Computed values

DFT-LDA run on CaSc2MoO6 [R3], neutral Sc-on-Mo antisite, 40-atom cell, from the pure elements (remark: doubtful: it includes the strain energy of another functional's geometry) finished: formation energy = -5.84 eV
HSE06 hybrid DFT run on ZrVSe₄ [P2₁], neutral zirconium on the vanadium site, 24-atom supercell, referenced to the pure elements (remark: doubtful: it includes the strain energy of another functional's geometry) finished: formation energy = -1.57 eV
HSE06 hybrid DFT run on RhPtPdSn [Pmmm], neutral tin on the rhodium site, 32-atom supercell, referenced to the pure elements (remark: doubtful: it includes the strain energy of another functional's geometry) finished: formation energy = -0.50 eV
MACE-MPA-0 (machine-learned potential) run on Cu₄Zn₈Sn [C2/m], neutral tin on the copper site, 26-atom supercell, referenced to the pure elements finished: formation energy = 1.37 eV
GGA-PBEsol run on Rh2NiAl [P4/mmm], neutral Ni-on-Al antisite, 32-atom cell, from the pure elements finished: formation energy = 2.90 eV
BEEF-vdW run on Mg4Pt5Al [P4/mmm], neutral Mg-on-Pt antisite (site 1 of 3), 40-atom cell, from the pure elements (remark: doubtful: it includes the strain energy of another functional's geometry) finished: formation energy = 1.80 eV
optB86b-vdW run on Pt₃SSe₂Te₃ [Cm], neutral selenium on the tellurium site (site 1 of 3), 27-atom supercell, referenced to the pure elements (remark: doubtful: it includes the strain energy of another functional's geometry) finished: formation energy = -0.02 eV
PET-OMAD-S (machine-learned potential) run on Y₃Ir₂NiAl₃ [P31m], neutral yttrium-site vacancy, 27-atom supercell, referenced to the pure elements finished: formation energy = 3.85 eV
HSE06 hybrid DFT run on GaAl₂N₃ [P4/nmm], neutral native nitrogen interstitial, 48-atom supercell, referenced to the pure elements (remark: doubtful: it includes the strain energy of another functional's geometry) finished: formation energy = 4.92 eV
TM run on Ca2ScPd4Ge3 [P-4m2], neutral N interstitial, 30-atom cell, from the pure elements (remark: doubtful: it includes the strain energy of another functional's geometry) finished: formation energy = -0.10 eV
r2SCAN meta-GGA run on Sr6SeTe5 [C2/m], neutral Te vacancy (site 1 of 3), 36-atom cell, from the pure elements finished: formation energy = 4.63 eV
r2SCAN meta-GGA run on MoNi₃ [P6₃/mmc], neutral nickel-site vacancy, 24-atom supercell, Ni-rich conditions finished: formation energy = 1.72 eV